First-principles data

Within r2SCAN energies of spin-polarised determinants, 3C-SiC:NV⁻ (side C, back Sn, strain ε = (+0.5%, +0.5%, 0%)) is found to have a singlet energy relative to the triplet of 0.053 eV.